DFT results

rhombohedral Na2MnTeO6 (R3), spin polarization neglected by r2SCAN meta-GGA => calculated energy band gap 0.00 eV
WMo2S2Se2Te2 (P3m1), P3m1 order with 8% unlike pairs by sX-LDA => calculated energy band gap 0.00 eV
HfSiO4 (Cmmm) by HSE06 hybrid DFT => calculated energy band gap 3.52 eV [expt.: HfSiO4 (amorphous): band gap = 6.0 eV]
KScS2 (P63/mmc) by HSE06 hybrid DFT => calculated energy band gap 2.83 eV
orthorhombic ScSiNO2 (Imma), same cell size and shape as LuSiNO2 by HSE06 hybrid DFT => calculated energy band gap 2.73 eV
antiperovskite Ti3AlN, uniaxial [001] strain of +2.4% by SCAN => calculated energy band gap 0.00 eV
Sc4NiIn3 (P4/mmm), spins ferromagnetic by WC => calculated energy band gap 0.00 eV
triclinic C12H4I4O2S4 (P-1), P = 1.5 GPa by BEEF-vdW => calculated energy band gap 0.00 eV
orthorhombic Ca2MgO3 (Immm) by M08-SO => calculated energy band gap 8.28 eV
trigonal In3AsSb2 (P-3m1), uniaxial [0001] strain of +0.8% by HSE06 hybrid DFT => calculated energy band gap 0.00 eV
trigonal SnPbMg2Se2Te2 (P3m1), (0001) biaxial strain, ε = -1% by TASK => calculated energy band gap 1.85 eV
Nb2Au3 (I4/mmm) by SCAN => calculated energy band gap 0.00 eV